Computed values

## gas-phase reaction MoCl5 + SiH3OH → Mo(OSiH3)Cl4 + HCl, second reactant: a molecular model of a lone silanol, in its smallest model; surface modeled: silica
transition-state theory with Eckart tunneling on CCSD(T)//ωB97X-D3(BJ) results
remark: not checked against measurements; its basis overbinds saddles with such heavy atoms, so the barrier is probably too low
common logarithm of the high-pressure limiting rate coefficient in cm³ molecule⁻¹ s⁻¹ at 100 °C: -16.6
common logarithm of the high-pressure limiting rate coefficient in cm³ molecule⁻¹ s⁻¹ at 200 °C: -16.3
common logarithm of the high-pressure limiting rate coefficient in cm³ molecule⁻¹ s⁻¹ at 300 °C: -16.1
common logarithm of the high-pressure limiting rate coefficient in cm³ molecule⁻¹ s⁻¹ at 400 °C: -15.9

## gaseous NbF4(OiPr), name: tetrafluoro(isopropoxo)niobium
ωB97M-V//ωB97X-D3(BJ) results
remark: not checked against measurements
first vertical ionization energy: 11.81 eV
EA_vert: 0.60 eV
electron affinity E(optimized neutral) − E(optimized anion): 1.57 eV
vertical photodetachment energy of the anion: 2.27 eV

## Pd2Si (P-62m), B bound to the Si vacancy, energetically preferred site on the Si sublattice
r2SCAN+rVV10 on rescaled r2SCAN geometries results
remark: not checked against measurements; includes the vacancy's move to another kind of site
common logarithm of the vacancy content per matrix atom that puts half of the B in B–vacancy complexes at 100 °C: -24.4
common logarithm of the vacancy content per matrix atom that puts half of the B in B–vacancy complexes at 400 °C: -13.7
common logarithm of the vacancy content per matrix atom that puts half of the B in B–vacancy complexes at 800 °C: -8.7

## H transfer from adsorbed HCOOH to the surface, leaving adsorbed COOH, on Rh(111) already bearing 1.9 MeCp ligands per square nanometer, surface cell area 1.57 nm²
rev-vdW-DF2 results
remark: not checked against measurements
ΔE of reaction with adsorbates at infinite separation: -0.78 eV

## amorphous indium gallium oxide with an atomic In:Ga ratio of 1:2, O atom (bonded to 2 In and 1 Ga; 3.16 Å from the defect) at an O vacancy holding two H (charge +2; as one H on metal and a hydroxyl; the missing O was bonded to 1 In and 2 Ga; nearest metals Ga at 1.9 Å, In at 2.2 Å, Ga at 2.5 Å, Ga at 2.8 Å and Ga at 3.6 Å)
r²SCAN results
remark: such values missed their lab check; a learned potential made the glass
¹⁷O NMR quadrupolar coupling parameter C_Q: 4.39 MHz
quadrupolar asymmetry: 0.89

## zinc blende ZnO with Se on 2.08% of the anion sites, stress-free, Zn48O47Se cell
GGA-PBEsol results
remark: not checked against measurements
ΔE vs. wurtzite (B4): 12.4 meV per formula unit

## gaseous YCp2(SH), name: bis(cyclopentadienyl)(sulfanyl)yttrium
G0W0@ωB97X-D3(BJ)//ωB97X-D3(BJ) results
remark: not checked against measurements
ionisation energy of occupied level 7, counted from the highest, degenerate levels grouped: 12.9 eV
ionisation energy of occupied level 8, counted from the highest, degenerate levels grouped: 13.2 eV
ionisation energy of occupied level 9, counted from the highest, degenerate levels grouped: 13.6 eV
ionisation energy of occupied level 10, counted from the highest, degenerate levels grouped: 13.9 eV
ionisation energy of occupied level 11, counted from the highest, degenerate levels grouped: 17.6 eV
ionisation energy of occupied level 12, counted from the highest, degenerate levels grouped: 18.1 eV

## monoclinic P21/c ZrO2 with 6.25% cation-site Ca doping and 3.12% of O sites vacant for charge compensation, epitaxially strained to the (001) plane of the polar phase at 0% biaxial strain, in its own lowest-energy orientation, single Zr30Ca2O62 SQS
r2SCAN+rVV10 results
remark: not checked against measurements
shortest axis of the pseudocubic unit cell: 5.091 Å
pseudocubic lattice parameter b_pc, with a_pc ≤ b_pc ≤ c_pc: 5.221 Å
maximum pseudocubic lattice parameter: 5.346 Å

## CuPd (Pm-3m), in tension along [111], other stresses relaxed
r²SCAN results
E_strain at tensile strain ε = 1%: 1.0 meV atom⁻¹
E_strain at tensile strain ε = 2.5%: 5.6 meV atom⁻¹
E_strain at tensile strain ε = 5%: 20.3 meV atom⁻¹
E_strain at tensile strain ε = 7.5%: 41.7 meV atom⁻¹

## (101) face of alpha-cristobalite SiO2 with 2.4 O-bound trimethylsilyl groups and 2.4 OH groups per square nanometre, C atom (in a molecule with no bond to the surface; bonded to 2 O and C) of intact adsorbed tBuCOOH, areal coverage of 0.61 per square nanometer
PBEsol ΔSCF on r2SCAN+rVV10 geometries results
remark: its lab check passed, but had no case like this; one of several forms of this termination; at best metastable, as a reacted form is lower
BE(C 1s) relative to E_vac of the surface prior to adsorption (single-line experimental calibration): 293.58 eV

## monoclinic ZrO2, complex formed by a Ca substitutional on Zr and a Ta substitutional on Zr, charge 0, spin 1/2, about C1 symmetry, nucleus: Ca with 7 O at 2.25 to 2.41 Å, part of the defect, 2.28 Å from the atom with the most spin
HSE results
remark: this charge is never the stable one
⁴³Ca nuclear quadrupole coupling constant: 1.55 MHz
η_EFG: 0.50
spin density integrated over the atom's Voronoi cell: -0.002 electrons
atomic s spin population ρ_s (PAW sphere): -0.001 electrons
d-projected spin magnetization within the atom's PAW sphere: -0.002 electrons

## bare wurtzite ZnO(10-10), C atom (in C9H24HfN3; bonded to 3 H and N; one of 3 alike) of the adsorbed product of the step Hf(NEtMe)4 → Hf(NEtMe)3* + NEtMe*, coverage 0.75 per nm²
PBEsol ΔSCF on r2SCAN+rVV10 geometries results
remark: not checked against measurements; the product may have lower forms
C 1s binding-energy shift relative to gas-phase Hf(NEtMe)4 (C bonded to 3 H and N), averaged over 4 atoms of this kind: -0.08 eV